formula & space group & method & volume [Å³/atom] \\
\hline
Gd2Au3In5 & Cmc21, #36 & r²SCAN & 22.9 \\
Sr2Ni3Si2 & Pmma, #51 & r²SCAN & 19.0 \\